Formula, Space group, Functional, Heat of formation [eV per atom]
Ag3Nb4O12, "R-3, rhombohedral", r²SCAN, -2.14
LaTh3Al8, Pmmn, r²SCAN, -0.49
Ca2Sc8Pt9, "I4/mmm, tetragonal", r²SCAN, -1.21
erbium oxysulphide (Er2O2S), "P-3m1, trigonal", r²SCAN, -3.58
lanthanum orthovanadate (LaVO4), "I41/a, tetragonal", r²SCAN, -3.27
GdBi10CrGe12Te36, C2, r2SCAN+rVV10, -0.25
Sn3GeO8, "P-421m, tetragonal", r²SCAN, -1.82
NaPt8, "C2/m, monoclinic", r²SCAN, -0.10
GeSi2O6, C2/c, r2SCAN+rVV10, -2.60
Ag3NbS4, "P-43m, cubic", r2SCAN+rVV10, -0.51
Mg7Co2O9, "I4/mmm, tetragonal", r2SCAN+U, -2.65
Zr3Ti3W4Se6S14, "P3, trigonal", r2SCAN+rVV10, -1.25